First-principles data

PBEsol on rescaled r2SCAN geometries gives a freestanding (010) thin film (t = 0.97 nm) of HfSi2 (hafnium disilicide) [Cmcm, no. 63] ([100] transport at 300 K, 6 atomic layers, two Si-terminated surfaces with an as-cut outer Si–Hf interlayer distance of 2.10 Å) (remark: not checked against measurements) a width-normalized ballistic conductance of 10.8 G₀/nm, an area-normalized ballistic conductance of 0.869 ×10¹⁵ S/m², a ballistic conductance per area normalized to the bulk value of 2.32 and a conductivity ratio σ/σ_bulk assuming equal, constant relaxation times of 1.63.
r2SCAN meta-GGA gives a freestanding (11-20) thin film (t = 0.2 nm) of Ni2Al3 [P-3m1, no. 164] (1-atomic-layer slab, [1-100] transport direction, 300 K) (remark: not checked against measurements) a ballistic conductance per unit width at E − E_F = -0.2 eV of 2.23 G₀/nm, a ballistic conductance per unit width at E − E_F = -0.1 eV of 2.77 G₀/nm, a ballistic conductance per unit width at E − E_F = +0.1 eV of 3.04 G₀/nm and a ballistic conductance per unit width at E − E_F = +0.2 eV of 2.95 G₀/nm.